Calculated properties

compound  system  theory  remark  Al 2p core-level shift with respect to the mean binding energy in the a-Al2O3 interior [eV]  Al 2p binding energy shift without final-state screening, measured from the average line inside the amorphous Al2O3 [eV]  ΔBE(Al 2p) from final-state screening (vs. a-Al2O3 interior average) [eV]
a-Al2O3/a-Si3N4 stack  Al atom (bonded to 1 O at 1.72 Å and 3 N at 1.81 to 1.94 Å; 0.8 Å into the amorphous Si3N4 from the interface) in a stack  PBEsol ΔSCF on HSE06 geometries  atoms' shifts narrowly missed their lab check; one small model of the interface; the frozen core made Al's shifts 12% off in test molecules; the band offset between the layers probably has the wrong sign  -1.58  -1.19  -0.39